DFT results

| Formula | System | Method | Remark | Result |
|---|---|---|---|---|
| hydroxylated monoclinic ZrO2(-111), with 4.5 bridging OH per nm², carrying the product of O-H* + Ru(PhEt)(Et-chd) → O-Ru(PhEt)(Et-chd·H)* | reaction Ru(PhEt)(Et-chd·H)* + H2 → Ru(Et-chd·H)(H2)* + PhEt (with further changes of bonds, with the co-reactant's H-H bond parted), 1.33 nm² cell | rev-vdW-DF2//r2SCAN+rVV10 | not checked against measurements; other bonds change too | reaction energy (from the separated reactants to the adsorbed products) -0.32 eV; reaction energy (from the separated reactants to the separated products) 0.30 eV; desorption energy of the gaseous product 0.62 eV |
| amorphous Si3N4 with 4.3 NH2 and 4.3 NH per nm², carrying the product of N-H* + CoCp2 → N-Co(C5H5)* + CpH | reaction Co(C5H5)* + H2 → CoH* + CpH, 1.16 nm² cell, gas at 10 Pa | transition-state theory on r2SCAN+rVV10 | not checked against measurements; a bond of the adsorbed molecule is much longer than in the gas; includes a rearrangement of the surface; its edge-sharing tetrahedra may be unusually reactive; one patch of a glass that a learned potential made; the precursor's own reaction is doubtful; the reference surface relaxed to a lower form; the slab has a lower form | log10 of the net rate per site in s⁻¹, ignoring competing reactions (150 °C) -10.1; log10 of the net rate per site in s⁻¹, ignoring competing reactions (250 °C) -6.8; log10 of the net rate per site in s⁻¹, ignoring competing reactions (350 °C) -4.6; log10 of the net rate per site in s⁻¹, ignoring competing reactions (450 °C) -3.0 |